Relaxed structures from a DFT study of Ga on Al's site in InAl3As4 (P-43m)

They can include metastable forms and reference structures, such as a clean host or a free molecule. Learned potentials proposed many of the starting structures, and made any amorphous part.

A periodic cell (Al17As24GaIn6), relaxed in r2SCAN:
48
Lattice="-5.7807 -5.7807 5.7807 -5.7807 5.7807 5.7807 -5.7807 0 -11.5614" pbc="T T T"
As -7.286 1.499 -7.282
Al -8.675 -2.889 -5.78
In -5.781 -0.004 -5.776
Al -8.67 2.893 -5.783
As -10.057 -4.282 -4.28
As -7.29 -1.508 -4.273
As -10.055 1.508 -4.276
Ga -11.563 -2.893 -2.892
Al -5.783 -2.891 -2.889
Al -8.674 0 -2.891
Al -2.892 0 -2.891
Al -11.563 2.89 -2.89
Al -5.785 2.89 -2.889
As -7.288 -4.275 -1.504
As -10.058 -1.504 -1.503
As -4.276 -1.506 -1.507
As -13.069 1.506 -1.504
As -7.29 1.504 -1.504
As -10.058 4.273 -1.504
Al -8.675 -2.894 0.001
In -11.564 0 0.002
In -5.782 -0.001 0
Al -8.672 2.89 0.003
As -10.06 -4.275 1.509
As -13.07 -1.505 1.507
As -7.289 -1.506 1.505
As -10.057 1.506 1.508
As -4.276 1.505 1.505
As -7.287 4.274 1.506
Al -5.782 -2.891 2.888
Al -14.455 0 2.894
Al -8.673 -0.001 2.891
Al -2.89 0 2.887
Al -5.782 2.889 2.89
As -7.287 -4.276 4.273
As -10.057 -1.508 4.277
As -4.276 -1.504 4.272
As -7.287 1.505 4.274
As -4.275 4.274 4.272
Al -8.671 -2.893 5.781
In -11.562 -0.001 5.781
In -5.779 0.002 5.779
Al -8.672 2.889 5.778
In -5.783 5.778 5.777
As -7.287 -1.502 7.282
As -10.056 1.505 7.285
As -7.287 4.273 7.285
Al -8.671 0.001 8.672

A periodic cell (Al17As24GaIn6, charge +2), relaxed in r2SCAN with forces of up to 0.12 eV/Å left:
48
Lattice="-5.7807 -5.7807 5.7807 -5.7807 5.7807 5.7807 -5.7807 0 -11.5614" pbc="T T T"
As -10.033 4.247 -7.274
As -7.377 1.449 -7.162
In -11.469 -0.001 -5.861
Al -8.731 -2.736 -5.825
In -5.815 -0.021 -5.7
Al -8.724 2.88 -5.69
As -10.551 -3.786 -4.467
As -12.638 -1.909 -4.482
As -7.316 -1.53 -4.226
As -10.098 1.48 -4.226
Al -2.924 -0.061 -2.951
Al -5.776 -2.894 -2.868
Al -8.674 0.004 -2.87
Al -11.602 2.891 -2.896
Al -5.761 2.878 -2.849
Al -14.551 0.114 -2.736
Ga -11.579 -2.872 -2.425
As -7.3 -4.247 -1.467
As -4.277 -1.516 -1.5
As -7.289 1.501 -1.502
As -10.136 4.246 -1.451
As -10.009 -1.427 -1.351
As -13.081 1.539 -1.434
In -5.766 0.006 -0.012
Al -8.668 2.855 0.008
Al -8.662 -2.89 0.091
In -11.573 0.062 0.088
As -10.079 -4.286 1.516
As -13.071 -1.504 1.523
As -7.247 -1.493 1.51
As -4.256 1.539 1.457
As -7.286 4.248 1.478
As -10.042 1.519 1.557
Al -5.755 -2.901 2.848
Al -2.858 0.047 2.787
Al -8.638 -0.005 2.895
Al -5.776 2.878 2.86
Al -14.3 -0.196 3.153
As -7.295 -4.339 4.122
As -4.23 -1.447 4.129
As -10.005 -1.511 4.274
As -7.257 1.494 4.278
In -5.841 -5.761 5.699
Al -8.623 -3.003 5.675
In -11.547 -0.053 5.771
Al -8.634 2.897 5.751
As -10.01 1.476 7.234
As -7.257 4.288 7.25

A periodic cell (Al35As48GaIn12), relaxed in r2SCAN:
96
Lattice="5.7807 11.5614 5.7807 5.7807 5.7807 -11.5614 -5.7807 11.5614 -5.7807" pbc="T T T"
Al 0.002 14.45 -14.452
Al 2.888 17.333 -14.448
As 1.503 15.833 -13.061
In -0.001 11.569 -11.562
Al -2.89 14.45 -11.559
Al 2.892 14.449 -11.559
In 0.002 17.349 -11.563
Al 2.888 20.227 -11.559
As 4.278 10.06 -10.068
As -1.498 15.836 -10.061
As 4.28 15.836 -10.06
As 4.279 21.617 -10.062
As 1.513 13.065 -10.05
As 1.511 18.846 -10.048
Al 0.002 8.669 -8.671
Ga 5.782 8.671 -8.675
Al 2.894 11.551 -8.668
Al 0.002 14.448 -8.67
Al 5.783 14.451 -8.671
Al 2.892 17.332 -8.669
Al 0.002 20.231 -8.67
Al 5.783 20.232 -8.671
Al 2.891 23.113 -8.671
As 4.269 7.288 -7.292
As 1.504 10.054 -7.282
As 7.283 10.058 -7.278
As -1.514 13.07 -7.292
As 4.268 13.073 -7.293
As 1.502 15.835 -7.282
As 7.283 15.836 -7.282
As 4.269 18.852 -7.294
As 1.503 21.617 -7.281
As 7.284 21.617 -7.281
As 4.267 24.633 -7.295
In -0.001 5.788 -5.781
Al -2.891 8.669 -5.779
Al 2.894 8.671 -5.779
In 0.001 11.568 -5.782
In 5.778 11.569 -5.782
Al 8.67 14.449 -5.779
Al -2.892 14.452 -5.778
Al 2.89 14.451 -5.778
In -0.002 17.349 -5.782
In 5.781 17.35 -5.781
Al 2.891 20.23 -5.778
Al 8.672 20.227 -5.779
As 1.513 7.286 -4.271
As -1.503 10.058 -4.28
As 4.281 10.057 -4.278
As -4.271 13.061 -4.275
As 1.511 13.067 -4.27
As 7.29 13.066 -4.269
As -1.501 15.836 -4.28
As 4.281 15.837 -4.279
As 10.062 15.834 -4.281
As 1.511 18.846 -4.27
As 7.293 18.847 -4.269
As 4.281 21.617 -4.28
Al 0.002 2.889 -2.891
Al 2.893 5.77 -2.89
Al 0.002 8.671 -2.893
Al 2.89 11.552 -2.889
Al 0.001 14.45 -2.891
Al 5.783 14.452 -2.889
Al -2.892 17.331 -2.893
Al 2.891 17.332 -2.89
Al 8.675 17.332 -2.893
Al 0.001 20.229 -2.891
Al 2.891 23.113 -2.89
As 1.502 4.275 -1.503
As -1.512 7.291 -1.515
As 4.267 7.291 -1.513
As 1.502 10.055 -1.501
As -1.514 13.072 -1.514
As 4.267 13.072 -1.513
As 1.502 15.835 -1.501
As 7.285 15.838 -1.5
As -1.516 18.85 -1.514
As 4.268 18.852 -1.513
As 1.502 21.615 -1.502
In -0.003 0.006 -0.003
In 0.002 5.788 -0.002
Al 2.891 8.67 0.002
In -0.002 11.569 -0.002
In 5.78 11.569 -0.001
Al 2.89 14.45 0.002
In -0.001 17.349 -0.002
As 1.51 7.287 1.51
As 4.281 10.056 1.501
As 1.51 13.066 1.51
As 7.292 13.066 1.511
As 4.28 15.836 1.501
As 1.511 18.846 1.51
Al 2.89 11.551 2.89
Al 2.892 17.333 2.891
As 4.268 13.069 4.265

A periodic cell (Al17As24GaIn6), relaxed in HSE06:
48
Lattice="-5.7807 -5.7807 5.7807 -5.7807 5.7807 5.7807 -5.7807 0 -11.5614" pbc="T T T"
As -7.283 1.496 -7.275
Al -8.675 -2.888 -5.779
In -5.78 -0.007 -5.779
Al -8.67 2.893 -5.781
As -10.063 -4.286 -4.285
As -7.287 -1.502 -4.276
As -10.061 1.504 -4.281
Ga -11.565 -2.894 -2.892
Al -5.785 -2.891 -2.889
Al -8.675 0.002 -2.89
Al -2.892 0.002 -2.891
Al -11.565 2.889 -2.89
Al -5.786 2.89 -2.888
As -7.284 -4.279 -1.498
As -10.06 -1.501 -1.501
As -4.278 -1.504 -1.505
As -13.065 1.502 -1.497
As -7.286 1.5 -1.497
As -10.06 4.275 -1.502
Al -8.675 -2.893 0.002
In -11.563 -0.003 0
In -5.78 -0.004 -0.003
Al -8.673 2.891 0.004
As -10.065 -4.279 1.504
As -13.066 -1.499 1.504
As -7.286 -1.5 1.502
As -1.503 -1.502 1.501
As -10.062 1.501 1.503
As -4.282 1.501 1.5
As -7.283 4.281 1.503
Al -5.783 -2.891 2.888
Al -14.455 0.002 2.894
Al -8.674 0.001 2.892
Al -2.891 0.003 2.887
Al -5.783 2.889 2.89
As -7.283 -4.279 4.279
As -10.058 -1.506 4.279
As -4.277 -1.502 4.274
As -7.283 1.501 4.28
As -4.277 4.276 4.274
Al -8.671 -2.892 5.782
In -11.56 -0.004 5.779
In -5.778 -0.001 5.777
Al -8.672 2.89 5.78
In -5.782 5.775 5.775
As -7.283 -1.496 7.279
As -10.061 1.501 7.28
Al -8.671 0.003 8.673

A periodic cell (Al17As24GaIn6, charge +2), relaxed in HSE06 with forces of up to 0.16 eV/Å left:
48
Lattice="-5.7807 -5.7807 5.7807 -5.7807 5.7807 5.7807 -5.7807 0 -11.5614" pbc="T T T"
As -10.035 4.252 -7.256
As -7.384 1.45 -7.166
Al -8.759 -2.695 -5.83
In -5.828 -0.016 -5.698
Al -8.722 2.872 -5.679
As -10.676 -3.673 -4.552
As -12.581 -1.959 -4.552
As -13.029 4.292 -4.307
As -7.323 -1.534 -4.222
As -10.101 1.473 -4.223
Al -2.929 -0.089 -2.964
Al -8.668 0.007 -2.865
Al -11.598 2.886 -2.897
Al -5.739 2.857 -2.848
Al -14.618 0.201 -2.657
Ga -11.579 -2.87 -2.435
As -7.296 -4.254 -1.465
As -4.287 -1.522 -1.495
As -7.28 1.497 -1.498
As -10.009 -1.421 -1.352
As -13.079 1.567 -1.396
As -10.141 4.223 -1.423
In -5.764 0.006 -0.003
Al -8.667 2.833 0.023
Al -8.674 -2.9 0.088
In -11.563 0.064 0.099
As -4.254 1.556 1.444
As -10.072 -4.308 1.516
As -13.036 -1.536 1.523
As -7.254 -1.498 1.501
As -7.275 4.237 1.47
As -10.033 1.508 1.571
Al -5.762 -2.891 2.848
Al -2.855 0.066 2.768
Al -8.634 -0.017 2.901
Al -11.555 2.878 2.907
Al -5.771 2.883 2.861
Al -14.185 -0.324 3.254
As -7.312 -4.35 4.087
As -4.23 -1.414 4.1
As -10.007 -1.514 4.278
As -7.26 1.502 4.269
In -5.864 -5.75 5.689
Al -8.614 -3.008 5.651
In -5.688 0.016 5.685
Al -8.625 2.906 5.75
In -11.534 -0.05 5.782
As -10.019 1.496 7.232

A periodic cell (Al17As24GaIn6), relaxed in DD-RSH-CAM:
48
Lattice="-5.7807 -5.7807 5.7807 -5.7807 5.7807 5.7807 -5.7807 0 -11.5614" pbc="T T T"
As -7.286 1.499 -7.282
Al -8.675 -2.889 -5.78
In -5.781 -0.004 -5.776
Al -8.67 2.893 -5.783
As -10.057 -4.282 -4.28
As -7.29 -1.508 -4.273
As -10.055 1.508 -4.276
Ga -11.563 -2.893 -2.892
Al -5.783 -2.891 -2.889
Al -8.674 0 -2.891
Al -2.892 0 -2.891
Al -11.563 2.89 -2.89
Al -5.785 2.89 -2.889
As -7.288 -4.275 -1.504
As -10.058 -1.504 -1.503
As -4.276 -1.506 -1.507
As -13.069 1.506 -1.504
As -7.29 1.504 -1.504
As -10.058 4.273 -1.504
Al -8.675 -2.894 0.001
In -11.564 0 0.002
In -5.782 -0.001 0
Al -8.672 2.89 0.003
As -10.06 -4.275 1.509
As -13.07 -1.505 1.507
As -7.289 -1.506 1.505
As -10.057 1.506 1.508
As -4.276 1.505 1.505
As -7.287 4.274 1.506
Al -5.782 -2.891 2.888
Al -14.455 0 2.894
Al -8.673 -0.001 2.891
Al -2.89 0 2.887
Al -5.782 2.889 2.89
As -7.287 -4.276 4.273
As -10.057 -1.508 4.277
As -4.276 -1.504 4.272
As -7.287 1.505 4.274
As -4.275 4.274 4.272
Al -8.671 -2.893 5.781
In -11.562 -0.001 5.781
In -5.779 0.002 5.779
Al -8.672 2.889 5.778
In -5.783 5.778 5.777
As -7.287 -1.502 7.282
As -10.056 1.505 7.285
As -7.287 4.273 7.285
Al -8.671 0.001 8.672

A periodic cell (Al17As24GaIn6, charge +2), relaxed in DD-RSH-CAM with forces of up to 0.18 eV/Å left:
48
Lattice="-5.7807 -5.7807 5.7807 -5.7807 5.7807 5.7807 -5.7807 0 -11.5614" pbc="T T T"
As -10.023 4.242 -7.276
As -7.408 1.435 -7.151
Al -8.749 -2.708 -5.831
In -5.827 -0.021 -5.693
Al -8.732 2.875 -5.676
As -10.64 -3.697 -4.53
As -12.617 -1.939 -4.524
As -7.322 -1.542 -4.218
As -10.105 1.475 -4.218
Al -2.932 -0.079 -2.964
Al -8.664 0.012 -2.871
Al -11.604 2.887 -2.897
Al -5.747 2.87 -2.846
Al -14.57 0.154 -2.708
Ga -11.586 -2.863 -2.411
As -7.303 -4.241 -1.473
As -4.282 -1.519 -1.495
As -7.283 1.503 -1.503
As -13.082 1.557 -1.412
As -10.143 4.227 -1.431
As -9.983 -1.407 -1.34
In -5.766 0.007 -0.005
Al -8.666 2.841 0.017
Al -8.665 -2.895 0.098
In -11.561 0.068 0.098
As -10.078 -4.296 1.519
As -13.046 -1.527 1.52
As -7.244 -1.499 1.513
As -4.258 1.554 1.452
As -7.282 4.242 1.472
As -10.026 1.515 1.571
Al -2.858 0.058 2.766
Al -5.757 -2.906 2.852
Al -8.633 -0.014 2.9
Al -11.55 2.881 2.907
Al -5.777 2.884 2.859
Al -14.225 -0.28 3.216
As -7.312 -4.351 4.098
As -4.231 -1.427 4.103
As -10.004 -1.513 4.278
As -7.26 1.501 4.27
In -5.846 -5.76 5.686
Al -8.62 -3.008 5.66
In -5.69 0.008 5.691
Al -8.628 2.902 5.749
In -11.542 -0.046 5.773
As -10.011 1.487 7.232
As -7.25 4.287 7.25
